Calculated properties

| Formula | System | Functional | Remark | Result |
|---|---|---|---|---|
| As2Se3 (amorphous) | one CH4 molecule, at one cell's bottleneck, centred 2.43 Å from the nearest atom of the undisturbed glass, closest contact H to Se 2.44 Å | r2SCAN+rVV10 | not checked against measurements; a learned potential made the glass; a lower path may be missing | permeation energy barrier ΔE_perm (top of the easiest pathway through the glass, with the free gas as zero) 0.78 eV; diffusion barrier (highest point on the lowest-barrier path through the glass, relative to the lowest-energy site) 0.97 eV; zero-point energy correction to the permeation barrier 0.07 eV |
| CaMgSi2O6 (amorphous) | one N2 molecule | rev-vdW-DF2 on r2SCAN+rVV10 geometries | not checked against measurements; a learned potential made the glass; in some cells a lower path may be missing | activation energy for permeation, from the gas phase to the top of the easiest path through the glass (median of 5 cells) 2.11 eV; overall diffusion barrier along the optimal minimum-energy path (MEP) through the glass, referenced to the lowest-energy site (5-cell median) 2.07 eV |
| HfAl2O5 (amorphous) | one Ne atom, at one cell's bottleneck, centred 1.75 Å from the nearest atom of the undisturbed glass, closest contact Ne to Al 2.02 Å | r2SCAN on r2SCAN+rVV10 geometries | not checked against measurements; a learned potential made the glass; bonds of the glass change; what the saddle joins is unconfirmed; the barrier is only a lower bound for its path | permeation energy barrier ΔE_perm (top of the easiest pathway through the glass, with the free gas as zero) 3.50 eV; diffusion barrier (highest point on the lowest-barrier path through the glass, relative to the lowest-energy site) 2.89 eV |
| GeS2 (amorphous) | one CH4 molecule, at one cell's bottleneck, centred 2.28 Å from the nearest atom of the undisturbed glass, closest contact H to S 2.67 Å | rev-vdW-DF2 on r2SCAN+rVV10 geometries | not checked against measurements; a learned potential made the glass; what the saddle joins is unconfirmed; the barrier is only a lower bound for its path; one of the path's saddles is unconfirmed, so the barrier may be too low | permeation energy barrier ΔE_perm (top of the easiest pathway through the glass, with the free gas as zero) 0.72 eV; diffusion barrier (highest point on the lowest-barrier path through the glass, relative to the lowest-energy site) 1.01 eV |
| Y2Si2O7 (amorphous) | one H2O molecule, at one cell's bottleneck, centred 1.05 Å from the nearest atom of the undisturbed glass, closest contact H to O 1.55 Å | r2SCAN+rVV10 | not checked against measurements; a learned potential made the glass; bonds of the glass change; for the intact gas, which may also react with the glass; what the saddle joins is unconfirmed; the barrier is only a lower bound for its path; a lower path may be missing | permeation energy barrier ΔE_perm (top of the easiest pathway through the glass, with the free gas as zero) 1.22 eV; diffusion barrier (highest point on the lowest-barrier path through the glass, relative to the lowest-energy site) 2.33 eV; zero-point energy correction to the permeation barrier 0.12 eV |
| Ga2O3 (amorphous) | one N2 molecule, at one cell's bottleneck, in a ring of 5 Ga and 5 O atoms, centred 1.68 Å from the nearest atom of the undisturbed glass, closest contact N to O 2.17 Å | rev-vdW-DF2 on r2SCAN+rVV10 geometries | not checked against measurements; a learned potential made the glass; for the intact gas, which may also react with the glass; a lower path may be missing | permeation energy barrier ΔE_perm (top of the easiest pathway through the glass, with the free gas as zero) 4.36 eV; diffusion barrier (highest point on the lowest-barrier path through the glass, relative to the lowest-energy site) 3.34 eV |
| MgAl2O4 (amorphous) | one Kr atom, at one cell's bottleneck, in a ring of 5 Al and 5 O atoms, centred 1.59 Å from the nearest atom of the undisturbed glass, closest contact Kr to O 2.54 Å | rev-vdW-DF2 on r2SCAN+rVV10 geometries | not checked against measurements; a learned potential made the glass; bonds of the glass change; a lower path may be missing; the top is approximate, as no saddle converged | permeation energy barrier ΔE_perm (top of the easiest pathway through the glass, with the free gas as zero) 5.35 eV; diffusion barrier (highest point on the lowest-barrier path through the glass, relative to the lowest-energy site) 4.08 eV |
| amorphous GeO2 | one N2 molecule, at one cell's bottleneck, in a ring of 8 Ge and 8 O atoms, centred 1.38 Å from the nearest atom of the undisturbed glass, closest contact N to O 2.63 Å | r2SCAN+rVV10 | not checked against measurements; a learned potential made the glass; bonds of the glass change | permeation energy barrier ΔE_perm (top of the easiest pathway through the glass, with the free gas as zero) 1.29 eV; diffusion barrier (highest point on the lowest-barrier path through the glass, relative to the lowest-energy site) 1.65 eV; zero-point energy correction to the permeation barrier 0.05 eV |
| Zr2Al2O7 (amorphous) | one N2 molecule, at one cell's bottleneck, in a ring of 3 Al, 2 Zr and 5 O atoms, centred 1.45 Å from the nearest atom of the undisturbed glass, closest contact N to O 2.20 Å | rev-vdW-DF2 on r2SCAN+rVV10 geometries | not checked against measurements; a learned potential made the glass; bonds of the glass change; for the intact gas, which may also react with the glass; a lower path may be missing | permeation energy barrier ΔE_perm (top of the easiest pathway through the glass, with the free gas as zero) 4.89 eV; diffusion barrier (highest point on the lowest-barrier path through the glass, relative to the lowest-energy site) 3.82 eV |
| silicon-rich hydrogenated amorphous silicon nitride (SiN:H) with 13% H (modelled as Si52N56H16) | one Ar atom, at one cell's bottleneck, in a ring of 6 Si and 4 N atoms, centred 1.06 Å from the nearest atom of the undisturbed glass, closest contact Ar to H 2.13 Å | r2SCAN+rVV10 | not checked against measurements; the glass is a bond-switching model | permeation energy barrier ΔE_perm (top of the easiest pathway through the glass, with the free gas as zero) 5.41 eV; diffusion barrier (highest point on the lowest-barrier path through the glass, relative to the lowest-energy site) 5.09 eV; zero-point energy correction to the permeation barrier 0.04 eV |